formula	symmetry	case	theory	remark	result
CH₃NH₂(ads) → CH₃NH(ads) + H(ads) on Al₃Sc(111) with mixed Al/Sc termination	-	-	RPBE//rev-vdW-DF2	-	activation energy from the adsorbed reactant 1.27 eV; E_a,app (from the gas-phase reactant) 0.62 eV
bare Ru(0001)	-	reaction Hf(NMe2)4 → C8H23HfN4* + H* (by C-H scission; Hf(NMe2)4 = tetrakis(dimethylamido)hafnium) at a full inhibitor layer of aniline (bound by aniline → C6H6N* + ½ H2; 1.9 per nm²), 1.57 nm² cell	r2SCAN+rVV10	-	d(C–H) of the reacting pair at the TS 1.53 Å; d(H–Ru) of the reacting pair at the TS 2.09 Å; d(C–Ru) of the reacting pair at the TS 3.23 Å
gaseous MoCl(OH)4	-	-	PBE0-D3(BJ)	-	total dipole moment 0.23 D; E(HOMO) -7.11 eV; theoretical HOMO/LUMO gap, ΔE_H-L 3.35 eV; zero-point correction 147.7 kJ mol⁻¹; standard molar entropy at 298 K 394 J/(mol K); harmonic vibrational frequency of the most intense IR band 695 cm-1
TaN(001)/a-SiO₂/TaN(001) stack with 4.0 extra O atoms per nm²	-	O atom (bonded to 1 Si at 1.61 Å and 1 Ta at 2.02 Å with an angle of 132°; 2.1 Å into the amorphous SiO2 from the electrode's outer plane) in a stack	r2SCAN ΔSCF	atoms' shifts narrowly missed their lab check; one small model of the interface; the oxide's binding energies are probably too high	O 1s BE (vs. E_F, calibrated to one measured line) 530.94 eV
bare, distorted (100) surface of cubic TaN	-	Si atom (bonded to 4 H, and to N of the surface) of intact adsorbed SiH4, adsorption density 0.65 nm⁻²	r2SCAN ΔSCF on r2SCAN+rVV10 geometries	its lab check passed, but had no case like this; the thin slab distorts; the surface is metastable, as it has a lower form; the slab is probably too thin, so it may be 0.4 eV off; at best metastable, as a reacted form is lower	Si 2p3/2 BE (vs. E_F, one-point calibration to experiment) 101.56 eV
β-trisilicon tetranitride	-	phosphorus replacing silicon next to boron replacing silicon, charge +1, spin 1/2, about C1 symmetry, nucleus: N with 3 Si at 1.74 Å, 2.83 Å from the atom with the most spin	HSE06	-	N_p↑ − N_p↓ in the atom's PAW sphere 0.064 electrons
monoclinic Hf₀.₅Zr₀.₅O₂, space group P21/c, doped with gadolinium (18.8% of cation sites) and containing 4.69% compensating oxygen vacancies	-	cell and ions relaxed to zero stress, single Hf₁₃Zr₁₃Gd₆O₆₁ SQS cell	PBEsol	not checked against measurements; the polar phase is strongly distorted; a more distorted form of the stress-free polar phase is lower	ΔE relative to the polar Pca2_1 phase -20.9 meV per formula unit
gas-phase reaction Al(CH2CHCH2)(C2H5)2 → AlH(CH2CHCH2)(C2H5) + C2H4	-	-	r2SCAN+rVV10//PBE0-D3(BJ)	the same calculation in ωB97M-V missed its lab check	ΔH_298K of reaction 125.6 kJ mol⁻¹
gas-phase oxidative addition of SiH₂Cl₂ to Ni(CO)₃ to form Ni(SiH₂Cl)Cl(CO)₃	-	-	ωB97X-D3(BJ)	a species has a lower, rearranged form; the path may end in a higher isomer of the product	entropy of reaction at 298 K and 1 bar -158.4 J/(mol K); change in zero-point energy on reaction 3.2 kJ mol⁻¹
gaseous ZrOI	-	name: iodooxozirconium	ωB97M-V without VV10//ωB97X-D3(BJ)	-	permanent electric dipole moment 5.54 D
monoclinic gallia	-	nickel replacing gallium, charge -1, spin 1, on the Ga site with 6 O at a mean 2.00 Å, about Cs symmetry, nucleus: Ga with 6 O at 1.95 to 2.09 Å, 3.06 Å from the atom with the most spin, mean of 2 alike	DD-PBE0 on HSE06 geometries	the isotropic part lacks core polarization	A_iso(⁶⁹Ga) -5.92 MHz; dipolar hyperfine coupling T(⁶⁹Ga) (A∥ = A_iso + 2T) 0.52 MHz
tetragonal (P42/nmc) ZrO2 with S on 3.12% of the anion sites	-	stress-free, Zr32O62S2 cell	PBEsol	not checked against measurements; the tetragonal cell is distorted, and is tetragonal only on average	smallest of the three pseudocubic lattice parameters 5.113 Å; intermediate axis length of the pseudocubic unit cell 5.128 Å; longest pseudocubic lattice parameter 5.245 Å
hydroxylated (1̄11) surface of monoclinic ZrO₂, with 4.5 bridging OH groups per nm²	-	reaction SiMe3(NMe2) → SiMe3* + NMe2* (SiMe3(NMe2) = (dimethylamino)trimethylsilane), slab cell with a surface area of 1.33 nm²	ωB97M-V//r2SCAN+rVV10	r2SCAN+rVV10 missed its lab check on barriers; includes a rearrangement of the surface; the saddle may be that of another motion	surface reaction barrier starting from the adsorbed state 1.30 eV
MoAl₅	R3̄c	at the r2SCAN equilibrium geometry	r2SCAN + Boltzmann transport with a constant mean free path	not checked against measurements	Δρ_⊥/ρ_0 (orbital, averaged over three axes, Bλ = 100 T·nm) 1.9 %; Δρ_⊥/ρ_0 (orbital, averaged over three axes, Bλ = 1000 T·nm) 33 %; orbital Δρ_∥/ρ_0 averaged over three axes at Bℓ = 100 T·nm 0.88 %; orbital Δρ_∥/ρ_0 averaged over three axes at Bℓ = 1000 T·nm 19 %
Mg-doped, O-deficient tetragonal Hf₀.₅Zr₀.₅O₂ (P42/nmc) with Mg on 3.12% of cation sites and compensating vacancies on 1.56% of O sites	-	polar-phase (001) in-plane lattice, ε_∥ = 0%, this phase in its lowest-energy epitaxial orientation, single quasirandom Zr₁₆Hf₁₅MgO₆₃ supercell	PBEsol	not checked against measurements	theoretical bandgap (counting any defect levels) 4.10 eV
amorphous indium zinc oxide with an atomic In:Zn ratio of 2:1	-	interstitial H (charge 0; with a neutral H atom or a hole on O)	r²SCAN	not checked against measurements; a learned potential made the glass; such forms are almost never the stable ones; most sites ionize in HSE06	standard deviation σ of the entire electron paramagnetic resonance spectrum due to indium, gallium and hydrogen hyperfine splittings, mean of 4 sites 21.0 mT; narrowest overall EPR linewidth (standard deviation) from In, Ga and H hyperfine interactions across 4 sites 16.9 mT; largest overall EPR linewidth (standard deviation) from In, Ga and H hyperfine interactions across 4 sites 28.3 mT; spread in overall ESR rms width from combined In, Ga and H hfs (1σ over 4 sites) 5.1 mT
clean α-Al₂O₃(0001)	-	Hf atom (bonded to 4 N, and to 3 O of the surface) of intact adsorbed Hf(NEtMe)4, adsorption density 0.73 nm⁻²	r2SCAN on r2SCAN+rVV10 geometries	-	ground-state Bader charge of Hf 2.51 e; Bader atomic charge q(Hf) in the core-hole final state, hole charge counted 2.47 e; number of electrons gained by the adsorbate on core-hole formation from Bader analysis, which overestimates the charge transfer 0.29
gas-phase reaction Al(CH3CH2CH2CH2)(CH3)2 → Al(C2H4)(CH3)2 + C2H5	-	-	r2SCAN-D4//PBE0-D3(BJ)	not checked against measurements	ΔH_298K of reaction 274.9 kJ mol⁻¹
the 180° domain wall on (11-20) in wurtzite SiC	-	the armchair inversion boundary, at +2% biaxial strain across the polar axis	r2SCAN+rVV10	-	mean Si bond length inside a domain 1.908 Å; average silicon bond length at the domain wall 1.900 Å; mean Si bond length at the transition state for domain-wall motion 1.894 Å
reaction TeCl₃(g) + e⁻ → TeCl₂⁺(g) + Cl(g) + 2e⁻	-	-	PBE0-D3(BJ)//ωB97X-D3(BJ)	not checked against measurements	minimum energy thermochemically required for the reaction at 0 K 10.48 eV
glassy HfF₄	-	reaction Hf(NH3)2* + 4 F* → Hf vacancy + HfF4(NH3)2(g) at a top Hf atom (originally bonded to 6 F), A = 1.39 nm² per surface cell	HSE06-D3(BJ)//r2SCAN+rVV10	not checked against measurements; one site of one small amorphous model	E_des of the etch product 3.56 eV
elementary reaction AlH(CH₃)₂* → AlH(CH₃)* + CH₃* on the Al-terminated (001) surface of θ-phase CuAl₂ with copper preadsorbed at 21.9 atoms/nm²	-	lateral cell area: 1.46 nm²	RPBE//rev-vdW-DF2	this method puts whole depositions too far uphill; the surface itself rearranges; the layer rearranges into a lower form than its reference; it may split as it lands; a bond is so stretched that an adsorbate may be little more than its pieces; an adsorbed state may be short-lived; the layer has a lower arrangement that the search missed; the layer is metastable	surface reaction energy ΔE, each adsorbate in its own cell 0.92 eV
gas-phase reaction InMe2(dmp) + HF → InMe2F + NMe2Pr	-	dmp: 3-dimethylaminopropyl	PBE0-D3(BJ)	not checked against measurements; the barrier from the reactants' complex may be much higher	enthalpy of activation, ΔH‡, at T = 298 K for a single step, with separated reactants as the zero of enthalpy 15.7 kJ mol⁻¹; ΔS^‡ of the elementary step at 298 K and 1 bar, vs. separated reactants -146 J/(mol K)
Ge	Fd-3m	interstitial Cu at the perfect screw dislocation, Burgers vector 1/2⟨110⟩, line along ⟨110⟩, core structure: glide set, reconstructed with a double period, one defect per 16.1 Å of line	HSE06 on r2SCAN geometries	not checked against measurements; an electronic state is unsure	lowest-formation-energy charge state in the dislocation core, E_F − E_V = 48% of E_g 1 e; ground-state charge of the defect in bulk material away from the dislocation, Fermi level 48% of the gap above the valence band edge 1 e; (+1/-1) transition level above the bulk valence band maximum for the defect at the dislocation core 0.38 eV
the gas-phase dissociative electron attachment e⁻ + GaH3(OH2) → GaH2(OH2) + H⁻	-	-	PBE0-D3(BJ)//ωB97X-D3(BJ)	not checked against measurements	minimum energy thermochemically required for the reaction at 0 K 2.77 eV
H/Si(001)-(2×1) with ε∥ = +3.0%	-	reaction BH3(g) + H* → BH2* + H2(g) (exchange with a surface group; the two bonds swap partners) at a surface Si atom, lateral cell area of 2.51 nm²	ωB97M-V//r2SCAN+rVV10 with a CCSD(T) cluster correction	not checked against measurements; a higher saddle may lie on the way; the saddle covers only a later part of the step	barrier height referenced to the adsorbed state 0.64 eV; transition-state energy relative to the separated reactants 0.02 eV; energy barrier of the reverse surface reaction, from adsorbed products 0.02 eV; ΔE‡_overall, largest rise from any state to a subsequent one, desorption step included 0.68 eV
amorphous HfO₂ surface with an OH density of 6.7 nm⁻²	-	reaction O-[C3H9Si]* + Hf(MeCp)2Me(OMe) → O-Hf(MeCp)2(OMe)* + [C3H9Si]Me (Hf(MeCp)2Me(OMe) = methoxo(methyl)bis(methylcyclopentadienyl)hafnium) at a full inhibitor layer of (dimethylamino)trimethylsilane (bound by SiMe3(NMe2) + H* → SiC3H9* + C2H7N; 2.5 per nm²), less one molecule per cell,, A = 1.19 nm², P = 10 Pa	transition-state theory on optB88-vdW//r2SCAN+rVV10	not checked against measurements; an unconfirmed saddle; one patch of a glass that a learned potential made; with estimated vibrations	common logarithm of the net per-site reaction rate in s⁻¹ at 150 °C, competition from other reactions ignored -27.6; common logarithm of the net per-site reaction rate in s⁻¹ at 250 °C, competition from other reactions ignored -22.6; common logarithm of the net per-site reaction rate in s⁻¹ at 350 °C, competition from other reactions ignored -19.8
Zr_W–H_ad complex in free-standing monolayer 2H-WSe₂	-	-	HSE06	the same atoms are lower as another defect; not checked against measurements	formation energy when neutral (from hcp Zr, H2 gas and bcc W) -0.56 eV
MoO₂I₂(a) → MoO₂I(a) + I(a) on the Mo(110) surface with a preadsorbed carbon density of 8.9 atoms/nm²	-	lateral cell area: 1.12 nm²	optB88-vdW//rev-vdW-DF2	the same calculation in rev-vdW-DF2 missed its lab check on clean surfaces' barriers; the surface itself rearranges; the layer rearranges into a higher form than its reference, and a lower one may exist; the layer has a lower arrangement that the search missed; may include a further rebuilding of the surface; the products may have a lower form, or attract; the top lies below the separated reactants or products	reverse barrier referenced to the products adsorbed separately -0.01 eV
Al,Gd-codoped polar orthorhombic (Pca2_1) Hf₀.₅Zr₀.₅O₂ with Al on 6.25% and Gd on 6.25% of the cation sites and compensating vacancies on 3.12% of the O sites	-	cell and ions relaxed to zero stress, single Hf₁₄Zr₁₄Al₂Gd₂O₆₂ SQS cell	PBEsol	not checked against measurements	cell parameter a 5.229 Å; b-axis lattice parameter 5.048 Å; lattice parameter c 5.061 Å
wurtzite AlN with Ga on 16.7% of the cation sites and Lu on 16.7% of the cation sites	-	stress-free, one quasi-random Al32Ga8Lu8N48 cell	LDA	the same calculation in r2SCAN+rVV10 missed its lab check	kt² 10.3 %
amorphous Al₂O₃ film with Mo(110) top and bottom electrodes and 6.2 × 10¹⁴ cm⁻² of extra oxygen	-	O atom (bonded to 3 Al at 1.74 to 1.92 Å; 3.1 Å from the defect's centre; 3.5 Å into the amorphous Al2O3 from the electrode's outer plane) at interstitial N (1.3 Å outside the electrode's outer plane) in a stack	r2SCAN ΔSCF	atoms' shifts narrowly missed their lab check; one small model of the interface; the stack has a lower, rebuilt form; includes a wider rearrangement of the stack	change in the same atom's O 1s binding energy on introducing the defect -0.59 eV